DFT results

We ran RPBE ΔSCF on r²SCAN+rVV10 geometries on a surface Pt atom (bonded to 9 Pt, and to N of the adsorbate; 0.2 Å above the adsorbate-free surface's top heavy atom) beside reacted SiMe3(NHSiMe3) (split into C5H16NSi2 (on Pt) and CH3 (on Pt)) on Pt(111) (clean surface) (coverage 0.94 per nm²) (remark: its lab check passed, but had no case like this; other products may be lower) and found that its Pt 4f7/2 BE (vs. EF, one-point calibration to experiment) is 71.19 eV and its binding energy offset of the platinum 4f7/2 photoemission peak from the substrate's own peak is 0.13 eV.